With PBEsol, we obtain for the (0 0 1) surface plane of EuPtGe in #198 (t<sub>film</sub> = 12.9 Å) a work function φ of 3.71 eV.